Relaxed structures from a DFT study of interstitial O near the interface of amorphous HfO2 on monolayer MoS2

They can include metastable forms and reference structures, such as a clean host or a free molecule. Learned potentials proposed many of the starting structures, and made any amorphous part.

A periodic cell (H8Hf46Mo16O97S32), relaxed in r2SCAN+rVV10:
199
Lattice="12.6898 0 0 0 10.9897 0 0 0 19.6023" pbc="T T T"
S 1.386 1.368 1.542
S 4.526 1.376 1.545
S 7.696 1.371 1.498
S 10.907 1.378 1.525
S 6.109 4.115 1.518
S 9.316 4.102 1.505
S 12.501 4.106 1.522
S 10.907 6.849 1.475
S 1.391 6.861 1.523
S 7.701 6.865 1.492
S 2.974 9.628 1.534
S 6.115 9.625 1.543
S 9.313 9.636 1.503
S 12.51 9.62 1.488
S 2.955 4.113 1.567
S 4.518 6.882 1.558
Mo 9.302 5.952 3.034
Mo 10.914 8.689 3.023
Mo 12.483 0.441 3.077
Mo 2.954 0.456 3.112
Mo 6.126 0.462 3.09
Mo 9.294 0.466 3.055
Mo 1.372 3.194 3.114
Mo 4.547 3.202 3.107
Mo 7.715 3.206 3.053
Mo 10.9 3.211 3.079
Mo 2.959 5.949 3.11
Mo 12.485 5.947 3.065
Mo 6.131 5.953 3.071
Mo 1.383 8.693 3.071
Mo 4.546 8.705 3.106
Mo 7.715 8.694 3.053
S 7.717 1.385 4.626
S 10.867 1.366 4.623
S 6.153 4.128 4.632
S 9.298 4.136 4.612
S 12.47 4.136 4.645
S 1.366 6.867 4.647
S 7.731 6.87 4.607
S 10.876 6.866 4.583
S 9.322 9.588 4.562
S 12.48 9.585 4.603
S 1.345 1.35 4.654
S 4.548 1.371 4.667
S 2.969 4.117 4.678
S 4.563 6.864 4.653
S 2.951 9.603 4.66
S 6.153 9.613 4.651
H 8.97 10.088 6.67
H 11.203 7.468 7.026
H 8.956 3.433 7.121
O 2.42 1.999 7.228
O 12.025 2.582 7.35
O 11.878 10.684 7.273
O 9.109 10.779 7.326
H 6.266 5.439 7.389
O 12.1 7.542 7.374
Hf 10.677 1.205 7.504
O 6.681 6.312 7.509
O 1.554 4.747 7.59
O 3.606 6.628 7.574
O 5.294 3.879 7.739
O 4.28 9.795 7.814
O 8.896 2.839 7.889
O 1.883 9.783 7.97
O 5.13 1.098 8.247
Hf 3.559 4.734 8.22
Hf 3.06 0.512 8.342
O 10.984 5.014 8.3
Hf 0.999 2.831 8.371
Hf 12.638 9.311 8.416
Hf 0.08 5.825 8.535
O 7.541 8.976 8.464
Hf 6.548 2.603 8.638
Hf 3.242 8.207 8.623
Hf 5.959 10.22 8.814
O 1.283 7.502 9.036
O 7.46 0.698 9.22
Hf 7.171 7.034 9.232
O 10.374 0.759 9.391
O 1.018 1.126 9.383
O 9.098 6.471 9.392
O 10.688 8.886 9.413
Hf 9.064 10.078 9.391
O 2.957 3.212 9.538
O 7.436 4.445 9.524
Hf 9.577 4.442 9.564
O 5.275 8.066 9.558
O 0.554 4.276 9.891
O 3.687 5.568 10.1
O 3.152 0.173 10.341
O 12.169 6.555 10.419
O 0.459 9.689 10.365
O 5.894 2.566 10.503
O 11.064 3.231 10.549
O 3.049 8.245 10.752
O 5.794 10.556 10.751
Hf 10.196 7.384 10.927
O 8.433 8.565 10.85
O 8.469 2.689 11.004
O 6.506 6.24 11.089
Hf 0.883 7.917 11.15
Hf 1.152 0.496 11.292
Hf 10.232 1.599 11.269
Hf 4.608 6.936 11.298
O 8.815 10.962 11.3
Hf 7.04 1.083 11.417
Hf 2.914 4.008 11.393
O 10.222 5.37 11.357
Hf 6.834 4.181 11.531
Hf 12.159 4.688 11.612
Hf 4.054 10.163 11.836
O 1.485 5.436 11.949
O 11.875 0.663 11.971
O 1.779 2.38 12.034
O 11.634 8.25 12.132
O 4.861 4.321 12.248
O 5.251 8.585 12.47
O 2.135 10.095 12.466
Hf 8.265 9.333 12.759
O 4.547 0.628 13.015
O 6.825 2.459 13.043
O 8.183 4.693 13.025
O 9.255 7.416 12.99
O 1.446 7.832 13.041
O 3.736 6.583 13.155
O 7.126 10.904 13.186
O 9.838 1.735 13.292
O 12.265 3.57 13.37
O 9.98 9.86 13.497
O 0.712 0.663 13.603
O 2.777 4.054 13.663
O 12.165 6.133 13.652
Hf 1.781 6.05 13.982
Hf 11.245 0.37 14.071
Hf 1.284 2.696 14.128
Hf 11.036 7.936 14.056
O 6.009 5.983 14.194
Hf 8.531 3.024 14.263
Hf 5.022 7.783 14.329
Hf 5.882 0.904 14.443
Hf 4.64 4.487 14.423
Hf 8.041 6.302 14.379
O 7.178 8.344 14.399
Hf 1.564 9.354 14.363
O 1.817 0.554 14.612
O 12.227 9.53 14.638
O 3.527 9.119 14.837
O 4.759 2.518 15.112
O 9.975 6.175 15.134
Hf 11.541 4.801 15.189
O 0.917 4.571 15.319
O 1.388 7.512 15.389
O 7.516 1.805 15.527
O 12.53 1.786 15.508
O 10.186 3.27 15.481
O 7.81 4.536 15.497
O 3.421 5.809 15.476
O 5.679 10.309 15.65
O 10.271 0.539 15.784
O 9.854 8.719 15.862
O 2.248 2.604 16.124
O 11.965 6.586 16.395
O 5.221 7.808 16.363
O 7.83 6.934 16.466
O 5.284 4.505 16.587
Hf 7.082 8.905 16.574
O 1.589 9.713 16.616
Hf 1.218 0.776 16.835
Hf 3.88 9.543 16.838
Hf 11.191 2.127 17.069
Hf 4.217 2.503 17.079
Hf 10.134 7.139 17.099
O 8.069 10.557 17.108
O 11.83 4.113 17.184
Hf 0.796 7.763 17.24
O 3.313 0.549 17.273
Hf 1.222 4.012 17.31
Hf 7.189 5.077 17.312
Hf 10.238 10.213 17.321
Hf 3.796 6.033 17.432
O 12.051 0.177 17.531
Hf 7.708 1.569 17.498
O 1.604 5.958 17.841
O 3.036 7.953 17.794
O 5.763 1.581 17.907
O 11.565 8.501 17.909
O 3.245 4.044 18.046
O 0.582 2.263 18.121
O 7.813 3.447 18.139
O 5.639 9.463 18.127
O 9.698 1.283 18.174
O 9.153 5.678 18.22
O 8.893 8.535 18.227
O 5.664 6.108 18.499
H 5.827 10.33 18.517
H 9.533 4.905 18.656
H 5.838 6.915 19
H 8.758 8.38 19.168

A periodic cell (H8Hf46Mo16O97S32, charge +2), relaxed in r2SCAN+rVV10:
199
Lattice="12.6898 0 0 0 10.9897 0 0 0 19.6023" pbc="T T T"
S 7.745 1.429 1.534
S 9.359 4.156 1.539
S 7.748 6.913 1.527
S 10.954 6.9 1.512
S 9.365 9.689 1.524
S 12.56 9.668 1.524
S 1.435 1.424 1.573
S 4.577 1.43 1.581
S 10.954 1.43 1.556
S 3.009 4.168 1.607
S 6.159 4.172 1.555
S 12.549 4.156 1.559
S 1.442 6.907 1.567
S 4.573 6.93 1.598
S 3.021 9.674 1.578
S 6.162 9.677 1.579
Mo 3.002 0.511 3.146
Mo 6.176 0.515 3.119
Mo 9.344 0.518 3.077
Mo 12.528 0.495 3.109
Mo 1.423 3.244 3.149
Mo 4.598 3.255 3.142
Mo 7.761 3.262 3.085
Mo 10.943 3.262 3.107
Mo 6.18 6.006 3.108
Mo 9.348 6.005 3.065
Mo 12.526 5.996 3.099
Mo 1.429 8.74 3.111
Mo 7.766 8.75 3.077
Mo 10.961 8.743 3.05
Mo 4.595 8.752 3.143
Mo 3.013 6.002 3.152
S 7.772 1.437 4.648
S 10.912 1.416 4.647
S 9.347 4.19 4.639
S 7.782 6.928 4.636
S 10.921 6.92 4.608
S 9.372 9.647 4.583
S 12.52 9.641 4.627
S 1.403 1.408 4.672
S 4.601 1.421 4.691
S 3.019 4.165 4.704
S 6.205 4.181 4.663
S 12.51 4.181 4.669
S 1.41 6.913 4.676
S 4.618 6.916 4.688
S 3.002 9.653 4.683
S 6.209 9.666 4.673
H 9.053 10.094 6.722
O 2.462 1.998 7.135
H 9.041 3.392 7.089
H 11.144 7.468 7.169
O 12.06 2.562 7.32
O 11.868 10.666 7.296
O 9.115 10.825 7.346
H 6.287 5.398 7.426
O 12.08 7.556 7.389
O 6.711 6.273 7.511
O 3.606 6.625 7.513
Hf 10.692 1.21 7.6
O 1.56 4.74 7.562
O 5.299 3.869 7.726
O 4.282 9.747 7.758
O 8.991 2.831 7.881
O 1.878 9.72 7.922
O 5.094 1.079 8.219
Hf 3.574 4.74 8.199
O 10.98 5.059 8.168
Hf 3.05 0.453 8.253
Hf 1.035 2.829 8.336
O 7.534 8.997 8.426
Hf 0.081 5.818 8.517
Hf 12.635 9.303 8.46
Hf 3.25 8.171 8.626
Hf 6.514 2.572 8.691
Hf 5.948 10.221 8.775
O 1.296 7.466 9.039
O 7.427 0.715 9.206
O 1.114 1.052 9.242
Hf 7.162 7.078 9.218
O 9.094 6.512 9.332
Hf 9.582 4.512 9.449
O 10.671 8.91 9.434
Hf 9.025 10.086 9.429
O 10.39 0.727 9.473
O 2.922 3.223 9.5
O 7.472 4.344 9.54
O 5.258 8.029 9.537
O 0.474 4.211 9.854
O 3.664 5.579 10.058
O 3.225 0.069 10.26
O 12.129 6.531 10.379
O 0.511 9.653 10.411
O 5.812 2.56 10.534
O 10.903 3.247 10.481
O 5.848 10.428 10.725
O 3.064 8.23 10.785
O 8.393 8.547 10.835
Hf 10.169 7.39 10.93
O 6.524 6.216 11.048
Hf 1.327 0.469 11.175
O 8.318 2.608 11.16
Hf 0.876 7.83 11.169
Hf 10.048 1.647 11.29
O 10.172 5.38 11.312
Hf 4.614 6.874 11.312
O 8.712 10.957 11.317
Hf 2.883 4.02 11.393
Hf 6.855 1.048 11.538
Hf 6.823 4.173 11.556
Hf 12.096 4.665 11.583
O 12.003 0.928 11.697
Hf 4.105 10.08 11.817
O 1.453 5.475 11.888
O 1.877 2.307 12.002
O 11.621 8.223 12.123
O 4.817 4.392 12.204
O 5.288 8.524 12.488
O 2.244 10.264 12.55
O 4.838 0.64 12.8
Hf 8.197 9.296 12.764
O 0.038 0.786 12.975
O 8.194 4.683 13.037
O 9.233 7.406 12.99
O 1.445 7.911 13.039
O 6.73 2.524 13.141
O 3.689 6.577 13.144
O 9.871 1.699 13.315
O 12.266 3.564 13.297
O 7.231 10.938 13.326
O 9.937 9.813 13.486
O 2.725 4.014 13.632
O 12.153 6.125 13.608
Hf 1.745 6.063 13.967
Hf 1.247 2.522 14.081
Hf 11.05 7.914 14.054
O 5.986 5.922 14.18
Hf 11.067 0.299 14.261
Hf 8.505 3.027 14.288
Hf 4.593 4.428 14.408
Hf 8.021 6.287 14.386
Hf 4.984 7.715 14.355
O 7.149 8.316 14.416
Hf 1.591 9.464 14.392
Hf 5.883 0.906 14.51
O 12.217 9.534 14.64
O 1.753 0.532 14.742
O 3.556 9.117 14.853
O 4.689 2.465 15.127
Hf 11.534 4.775 15.146
O 9.955 6.167 15.123
O 0.89 4.556 15.29
O 12.42 1.748 15.43
O 1.418 7.521 15.375
O 10.161 3.263 15.477
O 7.796 4.519 15.518
O 3.421 5.788 15.457
O 7.499 1.79 15.565
O 5.684 10.321 15.726
O 10.119 0.545 15.916
O 9.815 8.755 15.936
O 2.218 2.601 16.117
O 11.948 6.641 16.297
O 5.23 7.785 16.377
O 7.817 6.918 16.484
O 5.262 4.469 16.599
Hf 7.084 8.896 16.588
O 1.619 9.673 16.663
Hf 1.246 0.726 16.755
Hf 3.879 9.519 16.869
Hf 11.202 2.117 17.093
Hf 4.178 2.469 17.109
Hf 10.122 7.114 17.087
O 11.795 4.14 17.16
Hf 0.795 7.745 17.213
Hf 1.188 3.998 17.269
Hf 7.156 5.065 17.324
O 8.04 10.532 17.279
O 3.307 0.534 17.354
Hf 3.773 5.992 17.426
O 12.033 0.126 17.482
Hf 7.718 1.564 17.536
Hf 10.22 10.176 17.457
O 1.578 5.942 17.822
O 3.054 7.913 17.823
O 5.769 1.596 17.936
O 11.56 8.442 17.963
O 0.5 2.251 18.055
O 3.208 4.018 18.069
O 7.794 3.453 18.189
O 9.143 5.67 18.247
O 5.642 9.388 18.178
O 9.718 1.304 18.277
O 8.907 8.472 18.304
O 5.632 6.114 18.531
H 9.529 4.851 18.581
H 5.864 10.253 18.555
H 5.787 7.018 18.842
H 8.75 8.152 19.197

A periodic cell (H8Hf46Mo16O97S32, charge +1, net moment 1 μB), relaxed in r2SCAN+rVV10:
199
Lattice="12.6898 0 0 0 10.9897 0 0 0 19.6023" pbc="T T T"
S 7.731 1.433 1.523
S 10.938 1.437 1.547
S 6.146 4.175 1.544
S 9.347 4.16 1.531
S 12.531 4.162 1.546
S 1.425 6.913 1.549
S 7.735 6.919 1.516
S 10.937 6.904 1.5
S 9.349 9.697 1.515
S 12.543 9.675 1.508
S 1.417 1.428 1.559
S 4.563 1.435 1.567
S 2.993 4.172 1.592
S 4.558 6.937 1.583
S 3.007 9.68 1.558
S 6.15 9.684 1.566
Mo 10.946 8.747 3.04
Mo 2.987 0.514 3.13
Mo 6.161 0.52 3.11
Mo 9.329 0.524 3.072
Mo 12.513 0.499 3.095
Mo 1.407 3.25 3.134
Mo 4.583 3.259 3.129
Mo 7.748 3.265 3.078
Mo 10.93 3.267 3.102
Mo 2.996 6.007 3.135
Mo 6.165 6.011 3.096
Mo 9.334 6.009 3.058
Mo 12.514 6.002 3.087
Mo 1.415 8.747 3.093
Mo 4.581 8.76 3.128
Mo 7.751 8.754 3.068
S 7.755 1.441 4.643
S 10.899 1.419 4.644
S 9.332 4.194 4.635
S 7.766 6.933 4.628
S 10.909 6.926 4.601
S 9.357 9.648 4.576
S 12.509 9.644 4.618
S 1.382 1.408 4.661
S 4.583 1.426 4.681
S 3.003 4.172 4.693
S 6.187 4.186 4.654
S 12.5 4.189 4.662
S 1.398 6.921 4.664
S 4.6 6.923 4.675
S 2.985 9.66 4.671
S 6.191 9.671 4.665
H 9.027 10.103 6.708
H 9.018 3.389 7.085
H 11.179 7.477 7.121
O 2.478 2.008 7.165
O 12.06 2.566 7.341
O 11.88 10.672 7.311
O 9.121 10.816 7.349
H 6.282 5.4 7.426
O 12.101 7.56 7.396
O 6.707 6.272 7.522
O 3.613 6.619 7.535
Hf 10.696 1.21 7.583
O 1.566 4.74 7.574
O 5.304 3.867 7.741
O 4.289 9.746 7.764
O 8.977 2.837 7.884
O 1.886 9.719 7.934
O 5.105 1.079 8.228
Hf 3.577 4.734 8.21
O 10.985 5.062 8.175
Hf 3.059 0.459 8.255
Hf 1.045 2.826 8.338
O 7.538 8.993 8.43
Hf 0.086 5.817 8.519
Hf 12.644 9.306 8.464
Hf 3.256 8.171 8.631
Hf 6.525 2.573 8.69
Hf 5.954 10.221 8.778
O 1.305 7.463 9.052
O 7.434 0.712 9.211
Hf 7.166 7.075 9.223
O 1.123 1.051 9.251
O 9.099 6.514 9.334
Hf 9.587 4.513 9.448
O 10.678 8.913 9.441
Hf 9.032 10.087 9.424
O 10.384 0.736 9.463
O 2.927 3.232 9.528
O 7.475 4.353 9.547
O 5.265 8.032 9.546
O 0.477 4.214 9.863
O 3.673 5.582 10.073
O 3.234 0.076 10.268
O 12.132 6.534 10.382
O 0.518 9.654 10.419
O 5.823 2.559 10.536
O 10.906 3.25 10.485
O 5.855 10.425 10.73
O 3.071 8.238 10.79
O 8.396 8.547 10.836
Hf 10.174 7.392 10.929
O 6.529 6.217 11.058
Hf 1.337 0.473 11.179
O 8.325 2.607 11.155
Hf 0.881 7.83 11.172
Hf 10.054 1.647 11.282
O 10.176 5.383 11.313
Hf 4.621 6.881 11.314
O 8.719 10.955 11.317
Hf 2.89 4.027 11.402
Hf 6.865 1.047 11.536
Hf 6.829 4.171 11.558
Hf 12.099 4.667 11.582
O 12.01 0.932 11.694
Hf 4.11 10.083 11.821
O 1.453 5.481 11.895
O 1.885 2.308 12.015
O 11.626 8.222 12.126
O 4.826 4.379 12.216
O 5.292 8.529 12.496
O 2.251 10.265 12.556
O 4.844 0.643 12.803
Hf 8.199 9.295 12.762
O 0.043 0.788 12.972
O 8.201 4.682 13.037
O 9.236 7.406 12.99
O 1.452 7.913 13.042
O 6.743 2.519 13.14
O 3.693 6.575 13.142
O 9.876 1.701 13.31
O 12.272 3.568 13.3
O 7.237 10.936 13.325
O 9.94 9.813 13.48
O 2.726 4.02 13.643
O 12.158 6.131 13.62
Hf 1.745 6.066 13.972
Hf 1.25 2.524 14.084
Hf 11.049 7.916 14.056
O 5.99 5.923 14.178
Hf 11.071 0.3 14.253
Hf 8.511 3.027 14.288
Hf 4.595 4.43 14.412
Hf 8.024 6.288 14.386
Hf 4.985 7.712 14.359
O 7.152 8.315 14.416
Hf 1.592 9.464 14.396
Hf 5.891 0.906 14.511
O 12.218 9.536 14.636
O 1.755 0.53 14.742
O 3.554 9.109 14.858
O 4.692 2.463 15.123
O 9.96 6.169 15.123
Hf 11.537 4.776 15.154
O 0.893 4.557 15.296
O 12.422 1.748 15.426
O 1.407 7.522 15.379
O 10.165 3.263 15.476
O 7.798 4.519 15.513
O 3.427 5.803 15.456
O 7.505 1.791 15.566
O 5.682 10.316 15.716
O 10.125 0.541 15.905
O 9.823 8.75 15.925
O 2.219 2.6 16.116
O 11.951 6.624 16.317
O 5.233 7.784 16.378
O 7.82 6.916 16.48
O 5.263 4.468 16.591
Hf 7.084 8.893 16.588
O 1.617 9.672 16.665
Hf 1.246 0.725 16.755
Hf 3.88 9.518 16.87
Hf 11.202 2.112 17.091
Hf 4.181 2.466 17.107
Hf 10.126 7.116 17.09
O 11.798 4.132 17.162
Hf 0.794 7.742 17.221
O 3.307 0.532 17.35
Hf 1.191 3.995 17.273
Hf 7.162 5.061 17.323
O 8.041 10.531 17.259
Hf 3.776 5.993 17.428
O 12.034 0.125 17.476
Hf 7.719 1.561 17.54
Hf 10.22 10.177 17.45
O 1.583 5.939 17.823
O 3.054 7.913 17.819
O 5.769 1.593 17.927
O 11.558 8.448 17.956
O 0.504 2.246 18.052
O 3.212 4.017 18.06
O 7.801 3.45 18.178
O 9.145 5.665 18.233
O 5.642 9.391 18.17
O 9.719 1.298 18.264
O 8.902 8.476 18.291
O 5.636 6.1 18.521
H 9.528 4.858 18.596
H 5.861 10.248 18.563
H 5.794 6.981 18.886
H 8.744 8.184 19.195

A periodic cell (H8Hf46Mo16O97S32, charge +1, net moment 1 μB), relaxed in r2SCAN+rVV10:
199
Lattice="12.6898 0 0 0 10.9897 0 0 0 19.6023" pbc="T T T"
S 7.714 1.371 1.517
S 10.926 1.374 1.54
S 6.128 4.115 1.539
S 9.332 4.101 1.52
S 12.521 4.103 1.542
S 10.926 6.847 1.495
S 7.718 6.862 1.51
S 9.332 9.632 1.519
S 12.531 9.614 1.51
S 1.406 1.365 1.564
S 4.546 1.372 1.57
S 2.976 4.11 1.594
S 1.412 6.855 1.551
S 4.539 6.875 1.585
S 2.993 9.621 1.564
S 6.133 9.62 1.565
Mo 9.319 5.95 3.049
Mo 10.933 8.687 3.04
Mo 12.5 0.439 3.096
Mo 2.972 0.453 3.137
Mo 6.146 0.458 3.109
Mo 9.313 0.464 3.067
Mo 1.391 3.188 3.136
Mo 4.568 3.199 3.13
Mo 7.733 3.205 3.069
Mo 10.916 3.209 3.091
Mo 2.98 5.944 3.137
Mo 12.5 5.942 3.085
Mo 6.152 5.951 3.093
Mo 1.401 8.686 3.097
Mo 4.566 8.698 3.131
Mo 7.735 8.693 3.07
S 7.741 1.383 4.638
S 10.883 1.365 4.632
S 6.177 4.125 4.65
S 9.318 4.135 4.625
S 7.753 6.869 4.624
S 10.892 6.863 4.597
S 9.342 9.59 4.575
S 12.494 9.585 4.618
S 1.366 1.349 4.669
S 4.571 1.367 4.684
S 2.987 4.11 4.696
S 12.482 4.13 4.658
S 1.381 6.859 4.666
S 4.587 6.859 4.675
S 2.971 9.597 4.678
S 6.177 9.61 4.667
H 8.986 10.08 6.692
H 8.974 3.435 7.135
H 11.147 7.461 7.109
O 2.405 1.99 7.204
O 12.026 2.576 7.328
O 11.861 10.676 7.259
O 9.098 10.794 7.327
H 6.268 5.439 7.399
O 12.072 7.538 7.374
Hf 10.672 1.206 7.53
O 6.684 6.315 7.5
O 1.548 4.748 7.58
O 3.598 6.634 7.556
O 5.288 3.881 7.729
O 4.272 9.797 7.811
O 8.905 2.829 7.892
O 1.874 9.785 7.959
O 5.12 1.099 8.243
Hf 3.556 4.74 8.218
Hf 3.052 0.51 8.344
O 10.977 5.011 8.297
Hf 0.99 2.833 8.37
Hf 12.628 9.31 8.417
Hf 0.073 5.825 8.539
O 7.535 8.981 8.464
Hf 6.54 2.602 8.645
Hf 3.235 8.207 8.621
Hf 5.951 10.222 8.819
O 1.272 7.507 9.026
O 7.453 0.702 9.223
Hf 7.166 7.038 9.232
O 10.382 0.749 9.408
O 1.009 1.126 9.376
O 9.092 6.471 9.393
O 10.678 8.884 9.409
Hf 9.055 10.078 9.403
O 2.948 3.205 9.519
O 7.431 4.44 9.52
Hf 9.571 4.443 9.571
O 5.267 8.065 9.554
O 0.548 4.274 9.885
O 3.679 5.565 10.092
O 3.143 0.167 10.337
O 12.165 6.554 10.421
O 0.45 9.69 10.361
O 5.883 2.568 10.506
O 11.059 3.229 10.55
O 3.04 8.238 10.75
O 5.786 10.559 10.754
Hf 10.189 7.384 10.931
O 8.427 8.567 10.852
O 8.462 2.692 11.011
O 6.499 6.24 11.083
Hf 0.877 7.92 11.151
Hf 1.141 0.494 11.293
Hf 10.225 1.602 11.284
Hf 4.599 6.931 11.302
O 8.808 10.965 11.306
Hf 7.031 1.086 11.425
Hf 2.906 4.001 11.39
O 10.217 5.369 11.359
Hf 6.827 4.184 11.533
Hf 12.155 4.687 11.618
Hf 4.047 10.163 11.839
O 1.483 5.43 11.945
O 11.868 0.662 11.979
O 1.772 2.378 12.028
O 11.628 8.252 12.133
O 4.852 4.332 12.243
O 5.243 8.583 12.467
O 2.123 10.092 12.462
Hf 8.26 9.335 12.764
O 4.538 0.628 13.018
O 6.813 2.463 13.047
O 8.173 4.696 13.031
O 9.249 7.417 12.992
O 1.437 7.829 13.042
O 3.73 6.585 13.162
O 7.118 10.906 13.19
O 9.831 1.735 13.303
O 12.26 3.565 13.371
O 9.973 9.861 13.507
O 0.706 0.663 13.608
O 12.158 6.128 13.647
O 2.773 4.049 13.658
Hf 1.776 6.047 13.982
Hf 11.239 0.369 14.081
Hf 1.28 2.693 14.131
Hf 11.033 7.935 14.058
O 6.002 5.984 14.202
Hf 8.523 3.028 14.269
Hf 5.018 7.786 14.33
Hf 5.873 0.906 14.446
Hf 4.634 4.486 14.425
Hf 8.034 6.304 14.384
O 7.173 8.348 14.402
Hf 1.56 9.353 14.364
O 1.814 0.554 14.615
O 12.223 9.528 14.646
O 3.526 9.126 14.838
O 4.757 2.522 15.122
O 9.968 6.177 15.138
Hf 11.536 4.801 15.189
O 0.911 4.569 15.319
O 1.394 7.51 15.39
O 7.509 1.807 15.532
O 12.528 1.785 15.517
O 10.18 3.271 15.489
O 7.805 4.538 15.509
O 3.41 5.795 15.483
O 5.677 10.315 15.663
O 10.265 0.542 15.798
O 9.844 8.726 15.876
O 2.246 2.604 16.131
O 11.96 6.595 16.385
O 5.217 7.812 16.367
O 7.823 6.939 16.475
O 5.278 4.507 16.605
Hf 7.08 8.913 16.573
O 1.588 9.713 16.619
Hf 1.215 0.775 16.842
Hf 3.874 9.542 16.841
Hf 11.187 2.13 17.074
Hf 4.213 2.504 17.089
Hf 10.129 7.14 17.1
O 8.065 10.561 17.133
O 11.826 4.117 17.19
Hf 0.792 7.764 17.237
O 3.31 0.549 17.287
Hf 1.218 4.013 17.311
Hf 7.179 5.084 17.319
Hf 10.235 10.214 17.332
Hf 3.789 6.029 17.435
O 12.047 0.179 17.545
Hf 7.706 1.578 17.5
O 1.596 5.959 17.85
O 3.034 7.953 17.805
O 5.763 1.584 17.927
O 11.564 8.496 17.922
O 0.581 2.266 18.133
O 3.239 4.043 18.064
O 5.637 9.462 18.14
O 9.694 1.294 18.192
O 7.803 3.456 18.158
O 9.15 5.685 18.238
O 8.894 8.533 18.244
O 5.655 6.135 18.518
H 5.827 10.343 18.5
H 9.535 4.887 18.619
H 5.825 6.999 18.913
H 8.753 8.34 19.175
